Simulation summary

crystal & symmetry & system & functional & computed E$_{gap}$ [eV] \\
\hline
SnGeSe$_{2}$ & Pmc2$_{1}$ & sheet, 2 layers & HSE06@PBE & 1.25 \\